Computed values

tetragonal TaWGeSi3 [P4mm, No. 99], neutral Si antisite on the Ge site, supercell size: 24 atoms
functional: HSE
near-Fermi-level density of states (DOS, window half-width ≈ 0.4 eV): 0.188 states/eV per atom

tetragonal LaPdAuSn2 [P4/nmm, No. 129]
functional: HSE
near-Fermi-level density of states (DOS, window half-width ≈ 0.4 eV): 0.343 states/eV per atom

tetragonal TaNb5Ir2 [P-4m2, No. 115], neutral Nb monovacancy (site 1 of 2), supercell size: 32 atoms
functional: HSE
near-Fermi-level density of states (DOS, window half-width ≈ 0.4 eV): 0.500 states/eV per atom

tetragonal TiAgCuAl9 [P4mm, No. 99], neutral Ag antisite on the Al site (next to 8 Al and 4 Ti), supercell size: 24 atoms
functional: LDA
near-Fermi-level density of states (DOS, window half-width ≈ 0.4 eV): 0.446 states/eV per atom

La4Si2Sb [I-42d]
functional: HSE
near-Fermi-level density of states (DOS, window half-width ≈ 0.4 eV): 0.603 states/eV per atom

tetragonal ScZr12Al3 [P4/mmm, No. 123], neutral Al monovacancy (site 2 of 2), supercell size: 32 atoms
functional: HSE
near-Fermi-level density of states (DOS, window half-width ≈ 0.4 eV): 0.855 states/eV per atom

Ta6S11Br [P3], far pair
functional: r2SCAN+D3(BJ)
near-Fermi-level density of states (DOS, window half-width ≈ 0.4 eV): 0.512 states/eV per atom

rhombohedral Ta2AlC [R3m, No. 160], neutral C monovacancy, supercell size: 28 atoms
functional: r2SCAN+SOC
near-Fermi-level density of states (DOS, window half-width ≈ 0.4 eV): 0.302 states/eV per atom

Ti2NiAl [P4/mmm], neutral Ni vacancy, 32-atom cell
functional: r2SCAN+rVV10
near-Fermi-level density of states (DOS, window half-width ≈ 0.4 eV): 1.023 states/eV per atom

YCu2Al2 [Fmmm]
functional: GGA-PBEsol
near-Fermi-level density of states (DOS, window half-width ≈ 0.4 eV): 0.499 states/eV per atom

anti-CdI2-type dititanium oxide [P-3m1, No. 164], substitutional Pb on the Ti site, substitution level 1/18
functional: AM05
near-Fermi-level density of states (DOS, window half-width ≈ 0.4 eV): 0.453 states/eV per atom

rhombohedral Cu3Al4 [R-3m, No. 166]
functional: r²SCAN
near-Fermi-level density of states (DOS, window half-width ≈ 0.4 eV): 0.297 states/eV per atom

Mg2AuSn [P4/mmm], Ag substituting for Au, 1 in 8
functional: r²SCAN
near-Fermi-level density of states (DOS, window half-width ≈ 0.4 eV): 0.311 states/eV per atom

tetragonal ZrV2Ge2 [P4/mbm, No. 127]
functional: MS-PBEl
near-Fermi-level density of states (DOS, window half-width ≈ 0.4 eV): 0.584 states/eV per atom

trigonal Au7Ag2 [P-31m, No. 162]
functional: HISS
remark: doubtful
near-Fermi-level density of states (DOS, window half-width ≈ 0.4 eV): 0.273 states/eV per atom

tetragonal Co2NiCuAl4 [P4mm, No. 99]
functional: GGA-PBEsol
near-Fermi-level density of states (DOS, window half-width ≈ 0.4 eV): 0.400 states/eV per atom
spin polarization near the Fermi level: 1.44 %
largest atomic spin magnetic moment: 0.251 Bohr magnetons